near-interface Ge dangling-bond defect in GeO2/Ge(001) (three Ge neighbors) after substitution of Sb for the undercoordinated atom, d_int = 1.4 Å (in Ge, from interface #2) | HSE06 (remark: one site in one model; shallow levels aren't counted) | most stable charge state over the full Ge bandgap 0.00 e